Q: What does r²SCAN give for LiNbO<sub>3</sub> (R3c) (LiNbO<sub>3</sub> prototype, [10-10] compression, all other stresses zero) (remark: past the first instability in r2SCAN)?
A: The transverse strain perpendicular to the loading direction and to [-12-10] at 18% compressive strain is 6.2 %, the transverse strain perpendicular to the loading direction and to [-12-10] at 20% compressive strain is 7.0 %, the transverse strain perpendicular to the loading direction and to [-12-10] at 21% compressive strain is 7.5 % and the transverse strain perpendicular to the loading direction and to [-12-10] at 22% compressive strain is 8.1 %.

Task: estimate the HSE06 on r2SCAN geometries result for an O atom (bonded to 1 In and 2 Ga; 3.28 Å from the defect) at interstitial H (charge -1; as a hydroxyl; nearest metals Ga at 2.5 Å, In at 2.6 Å, In at 2.9 Å, Ga at 2.9 Å and In at 3.0 Å) in amorphous InGaZnO4 of low density (5.24 g/cm³) (remark: such values missed their lab check; a learned potential made the glass; metals trap two of the electrons, and in HSE06 such forms are almost never as stable as charge +1; includes a lasting rearrangement of the glass).
Answer: C_Q(¹⁷O) 5.19 MHz

Q: What does r2SCAN+rVV10 give for the band of the symmetric C-H stretch of CH3 bonded to N (one mode per cell) at the reacting site after the step N-H* + Hf(NEtMe)4 → N-Hf(NEtMe)3* + HNEtMe on AlN(10-10), with one NH2 on each top Al and one H on each top N (0.9 nm² cell) (remark: not checked against measurements; noisy force constants; the product may have lower forms)?
A: The IR intensity per cell with the field normal to the surface is 10 km/mol.

Task: estimate the scalar-relativistic r2SCAN result for a two-atom system of uncharged Zn and Hg in free space (lowest-lying state found, rV(r)/(Z_1Z_2) in atomic units) (remark: not checked against measurements).
Answer: screening function Φ(R = 2.4 Å) 2.39e-05, screening function Φ(R = 2.6 Å) 5.25e-06 and screening function Φ(R = 2.8 Å) -2.9e-06